According to rVV10, a free-standing 2D crystal of PbAt$_2$ (R-3m) (1-layer slab) has an EA of 4.1 eV.

At the r²SCAN level, the (110) face of Ag$_2$HgGeS$_2$Se$_2$ (Fmm2) (8.6 Å thick film) shows an EA of 5.0 eV.

According to HSE06, the (010) face of La$_2$CoMnO$_6$ (P2$_1$/c) (5.4 Å thick film) has an EA of 4.4 eV.

At the HSE06 level, the (10-10) surface of Pb6Se5Te (P-3m1) (11.3 Å film) shows an EA of 3.9 eV.

At the PBEsol level, a free-standing 2D crystal of InGeS$_3$ shows an EA of 4.6 eV.

According to r²SCAN, a free-standing 2D crystal of Ge$_6$SnSe$_8$ has an EA of 4.7 eV.

According to TPSS, the (010) face of GeS$_2$ (Fdd2) (15.0 Å thick film) has an EA of 4.4 eV.

At the PBEsol level, the (110) face of Ba$_5$Bi$_2$O$_2$ (C2/m) (10.3 Å thick film) shows an EA of 2.7 eV.

According to PBEsol, the (110) face of half-Heusler LiMgN (5.3 Å thick film) has an EA of 3.2 eV.

According to vdW-DF2, a slab cut parallel to the (110) plane of HgZnS$_2$ (film thickness ~8 Å, plane indexed on the ordered lattice) has an EA of 4.8 eV.

At the HSE06 level, the (110) face of Ca$_2$ZnO$_3$ (Cmc2$_1$) (11.2 Å thick film) (remark: doubtful: the cells may differ in a second way, such as a distortion that only some of them made, so their differences needn't come from the stated change) shows an EA of 1.3 eV.

According to r2SCAN+D3(BJ)-ATM, Se-site S (3-fold site) in a sheet of As$_2$Se$_3$ (site fraction 1/27) has an EA of 4.5 eV.

According to HSEsol, the (010) face of CdZnO$_2$ (Pna2$_1$) (10.3 Å thick film) has an EA of 4.7 eV.

According to sX-LDA, a sheet of Mo4TeSe2S5 (remark: doubtful) has an EA of 4.0 eV.

At the r2SCAN+rVV10 level, the (010) face of CuZnGaSe$_3$ (Cm) (7.9 Å thick film) shows an EA of 3.8 eV.

According to sX-LDA, a free-standing 2D crystal of Sn$_2$O$_3$ (R-3) (layer count 2) has an EA of 2.6 eV.

At the rVV10 level, a sheet of ZrSn2S4Se2 (C2/m) (2 layers) shows an EA of 5.9 eV.

According to HSE06, a free-standing 2D crystal of ZrSnSe$_4$ (remark: doubtful) has an EA of 4.3 eV.

According to HSE03, the (001) face of ZrP$_2$O$_7$ (Pnnm) (8.2 Å thick film) has an EA of 5.2 eV.

At the N12-SX level, the (100) face of Zn$_2$AlNO$_2$ (Cmc2$_1$) (14.2 Å thick film) shows an EA of 2.7 eV.

According to vdW-DF2, the (010) surface of CuNiSbS3 (P212121) (7.4 Å film) has an EA of 5.5 eV.

According to MS-B86bl, the (100) face of CdC$_4$N$_2$H$_4$Cl$_2$ (C2/m) (17.3 Å thick film) has an EA of 3.7 eV.

According to HSE06, the (001) face of CuGaOS (P2$_1$/c) (8.8 Å thick film) has an EA of 3.5 eV.

At the r²SCAN level, the (100) face of AgCd$_2$AlS$_4$ (I-42m) (14.3 Å thick film) shows an EA of 5.0 eV.